{"formula": "TiVSi4", "sg": "Amm2", "xc": "PET-OMat-S (machine-learned potential)", "formation energy from the elements [eV per atom]": -0.43}